First-principles data

orthorhombic CaZrO3 (space group Pnma) by PBEsol -> computed band-gap energy 3.94 eV
HfGeSi$_{4}$N$_{8}$ (space group I$\bar{4}$) by r2SCAN -> computed band-gap energy 2.93 eV